DFT results

PBEsol run on orthorhombic Ta2O5 (tantalum pentoxide) (space group Cmmm), (001) plane strained biaxially by +1%, remaining dimensions unchanged finished: reciprocal of the direction-averaged inverse hole effective mass = 2.201 m0, strain-induced change in total energy = 4.647 meV per atom, ⟨σ_∥⟩ (tension positive) = 5.662 GPa
optB88-vdW run on monoclinic MoSe4W (space group C2/m) finished: reciprocal of the direction-averaged inverse hole effective mass = 0.862 m0
PBEsol run on perovskite potassium tantalate (remark: doubtful) finished: reciprocal of the direction-averaged inverse hole effective mass = 1.426 m0
PBE+D3(BJ) run on orthorhombic CuO4Sn3 (space group Fmm2) (remark: doubtful) finished: reciprocal of the direction-averaged inverse hole effective mass = 1.256 m0
PBE run on rhombohedral MgO4Zn3 (space group R3m), (10-10) plane strained biaxially by -1.5%, remaining dimensions unchanged finished: reciprocal of the direction-averaged inverse hole effective mass = 0.601 m0, strain-induced change in total energy = 5.522 meV per atom, ⟨σ_∥⟩ (tension positive) = -4.596 GPa
PW91 run on defect chalcopyrite cadmium gallium telluride, (100) plane strained biaxially by +2%, remaining dimensions unchanged finished: reciprocal of the direction-averaged inverse hole effective mass = 0.214 m0
GLLB-SC run on BeZnSeTe (space group P3m1), -3% biaxial strain in the (0001) plane finished: reciprocal of the direction-averaged inverse hole effective mass = 0.312 m0
PBE run on HfSiO4 (space group P21/m), on the lattice of HfTiO4 finished: reciprocal of the direction-averaged inverse hole effective mass = 2.057 m0
r2SCAN+D3(BJ) run on SiAsCl (space group Ima2) finished: reciprocal of the direction-averaged inverse hole effective mass = 1.530 m0
PBE run on triclinic Cs2SiTe4 (space group P-1) (remark: doubtful) finished: reciprocal of the direction-averaged inverse hole effective mass = 1.058 m0
PBEsol run on cubic perovskite cesium lead fluoride, ε_[001] = +0.75%, uniaxial finished: reciprocal of the direction-averaged inverse hole effective mass = 0.320 m0, strain-induced change in total energy = 0.167 meV per atom, uniaxial stress σ (positive in tension) = 0.625 GPa
PBE run on monoclinic Cd3SSeTe (space group Cc) finished: reciprocal of the direction-averaged inverse hole effective mass = 0.165 m0, energy per atom referenced to the Cm-ordered phase with 71% unlike pairs = -0.648 meV per atom